Simulation summary

crystal  symmetry  case  method  remark  result
hexagonal BN  #187  +1% uniaxial deformation along [0001]  GFN1-xTB (tight binding)  -  strain energy E<sub>s</sub> 0.031 meV/atom; uniaxial stress (tension positive) 0.101 GPa
RbScGeCl6  P312  -2.25% biaxial strain in the (10-10) plane  BLYP  -  strain energy E<sub>s</sub> 2.752 meV/atom; average in-plane normal stress (+ tensile, − compressive) -0.416 GPa
zinc-blende SiGe  F-43m  +1% biaxial strain in the (111) plane  r2SCAN  -  strain energy E<sub>s</sub> 2.585 meV/atom; average in-plane normal stress (+ tensile, − compressive) 2.018 GPa
hexagonal WN<sub>2</sub>  #187  (10-10) in-plane biaxial strain of +2.4%, no out-of-plane cell relaxation  PET-OMAD-S (machine-learned potential)  -  strain energy E<sub>s</sub> 30.25 meV/atom; average in-plane normal stress (+ tensile, − compressive) 20.10 GPa
rhombohedral Cd<sub>3</sub>Mg<sub>2</sub>SeTe<sub>4</sub>  #160  +0.8% biaxial strain parallel to (10-10)  r2SCAN+rVV10  -  strain energy E<sub>s</sub> 0.790 meV/atom; average in-plane normal stress (+ tensile, − compressive) 0.482 GPa
tetragonal NaH<sub>2</sub>N  #113  -1.5% biaxial strain parallel to (001)  rVV10  -  strain energy E<sub>s</sub> 0.789 meV/atom; average in-plane normal stress (+ tensile, − compressive) -0.866 GPa
monoclinic GaB<sub>3</sub>Sb<sub>2</sub>As<sub>2</sub>  #8  +2% uniaxial deformation along [010]  PBEsol  -  strain energy E<sub>s</sub> 1.258 meV/atom; uniaxial stress (tension positive) 1.149 GPa
trigonal ZrGe<sub>2</sub>O<sub>6</sub>  #162  +2.25% [11-20]/[0001] shear strain  r2SCAN  -  strain energy E<sub>s</sub> 2.481 meV/atom; τ 3.392 GPa
rhombohedral ordered Ge<sub>0.5</sub>Si<sub>0.5</sub>C  #160  +0.5% uniaxial deformation along [0001]  SOGGA11  -  strain energy E<sub>s</sub> 0.374 meV/atom; uniaxial stress (tension positive) 2.201 GPa
monoclinic PtHfSr<sub>2</sub>O<sub>6</sub>  #12  (001) in-plane biaxial strain of +3%, no out-of-plane cell relaxation  r2SCAN  -  strain energy E<sub>s</sub> 27.07 meV/atom; average in-plane normal stress (+ tensile, − compressive) 10.47 GPa
LiBa4CuC2O10  I-42m  +0.75% uniaxial strain along [100]  PET-OMAD-S+D3(BJ) (machine-learned potential)  -  strain energy E<sub>s</sub> 0.316 meV/atom; uniaxial stress (tension positive) 0.976 GPa
hexagonal ordered Si<sub>0.5</sub>Sn<sub>0.5</sub>  #186  +1% biaxial strain parallel to (0001)  LDA  -  strain energy E<sub>s</sub> 2.393 meV/atom; average in-plane normal stress (+ tensile, − compressive) 1.420 GPa
In3AlP3Sb  Pmm2  +2% biaxial strain in the (100) plane  PET-OMat-S+D3(BJ) (machine-learned potential)  -  strain energy E<sub>s</sub> 7.668 meV/atom; average in-plane normal stress (+ tensile, − compressive) 2.315 GPa
A15 Nb<sub>3</sub>Si  #223  +2% biaxial strain parallel to (001)  PET-OMAD-S (machine-learned potential)  -  strain energy E<sub>s</sub> 11.93 meV/atom; average in-plane normal stress (+ tensile, − compressive) 5.763 GPa
BeO  P42/mnm  +4.5% biaxial strain in the (110) plane, other dimensions held  r2SCAN+D3(BJ)  -  strain energy E<sub>s</sub> 46.04 meV/atom; average in-plane normal stress (+ tensile, − compressive) 21.29 GPa
CdZn3O4  P-4m2  +1% uniaxial strain along [001], other dimensions held  PBEsol  -  strain energy E<sub>s</sub> 0.634 meV/atom; uniaxial stress (tension positive) 1.593 GPa
2H-AlCuO<sub>2</sub>  -  -4.5% strain along [1-100], no Poisson relaxation  r2SCAN  -  strain energy E<sub>s</sub> 22.74 meV/atom; uniaxial stress (tension positive) -16.54 GPa
ferroelectric NbLiO<sub>3</sub>  #161  (0001) in-plane biaxial strain of +1%, no out-of-plane cell relaxation  PBEsol  -  strain energy E<sub>s</sub> 1.282 meV/atom; average in-plane normal stress (+ tensile, − compressive) 2.496 GPa
CuHg2GaTe3S  Cm  +1.2% biaxial strain in the (001) plane  PBEsol  -  strain energy E<sub>s</sub> 1.302 meV/atom; average in-plane normal stress (+ tensile, − compressive) 0.614 GPa
orthorhombic HfSiC<sub>2</sub>  #26  -1.2% biaxial strain parallel to (001)  PET-OMAD-S (machine-learned potential)  -  strain energy E<sub>s</sub> 4.505 meV/atom; average in-plane normal stress (+ tensile, − compressive) -4.780 GPa
2H-SnS<sub>2</sub>  -  +0.75% [0001]/[11-20] shear strain  PET-OMAD-S+D3(BJ) (machine-learned potential)  doubtful: it relaxed to a cell whose proportions differ from the given one's by over 8%  strain energy E<sub>s</sub> 0.062 meV/atom; τ 0.120 GPa
MgIn2SeS3  P1  +2.4% uniaxial strain along [100]  r2SCAN  -  strain energy E<sub>s</sub> 1.083 meV/atom; uniaxial stress (tension positive) 0.567 GPa
hexagonal Mg<sub>3</sub>BN<sub>3</sub>  #194  -3% biaxial strain parallel to (0001)  r2SCAN  -  strain energy E<sub>s</sub> 18.13 meV/atom; average in-plane normal stress (+ tensile, − compressive) -8.102 GPa
trigonal PbSn<sub>3</sub>Cs<sub>4</sub>Sb<sub>4</sub>  #156  -0.8% biaxial strain parallel to (10-10)  PBEsol  -  strain energy E<sub>s</sub> 0.538 meV/atom; average in-plane normal stress (+ tensile, − compressive) -0.269 GPa
tetragonal BiCu<sub>2</sub>LaO<sub>2</sub>Se<sub>2</sub>  #99  +1.5% biaxial strain parallel to (100)  PBEsol  -  strain energy E<sub>s</sub> 3.529 meV/atom; average in-plane normal stress (+ tensile, − compressive) 2.161 GPa
LiBeAs  P4/nmm  +3% biaxial strain in the (100) plane  PBEsol  -  strain energy E<sub>s</sub> 10.62 meV/atom; average in-plane normal stress (+ tensile, − compressive) 3.843 GPa
tetragonal AlRu<sub>3</sub>Ti<sub>2</sub>  #123  +1.2% biaxial strain parallel to (001)  HSE06  -  strain energy E<sub>s</sub> 6.555 meV/atom; average in-plane normal stress (+ tensile, − compressive) 5.954 GPa
orthorhombic WP<sub>2</sub>  -  +2.25% [010]/[100] shear strain  MACE-MPA-0 (machine-learned potential)  -  strain energy E<sub>s</sub> 2.544 meV/atom; τ 2.482 GPa
27R-SiC  #160  -2% uniaxial deformation along [0001]  GFN1-xTB (tight binding)  -  strain energy E<sub>s</sub> 6.164 meV/atom; uniaxial stress (tension positive) -8.780 GPa
monoclinic AcSr<sub>2</sub>NaTe<sub>2</sub>Se<sub>2</sub>  #10  +2% uniaxial deformation along [010]  r2SCAN  -  strain energy E<sub>s</sub> 2.503 meV/atom; uniaxial stress (tension positive) 1.182 GPa
MgZn2O3  P3m1  +1% biaxial strain in the (0001) plane  BEEF-vdW  -  strain energy E<sub>s</sub> 1.484 meV/atom; average in-plane normal stress (+ tensile, − compressive) 2.370 GPa
monoclinic CdZnMg<sub>2</sub>Te<sub>4</sub>  #6  (001) in-plane biaxial strain of +2.4%, no out-of-plane cell relaxation  AM05  -  strain energy E<sub>s</sub> 9.577 meV/atom; average in-plane normal stress (+ tensile, − compressive) 1.815 GPa